Calculated properties

NaCu₄SeS₃ [P3m1] by r²SCAN (remark: doubtful: the cell and its end members may not have kept one structure) => mixing energy relative to NaCu₄S₄ and NaCu₄Se₄ in the P-3m1 structure -3.997 meV per atom
NaCu₄Se₃S [P3m1] by AM05 (remark: doubtful: it includes the strain energy of another functional's geometry) => mixing energy relative to NaCu₄S₄ and NaCu₄Se₄ in the P-3m1 structure 25.95 meV per atom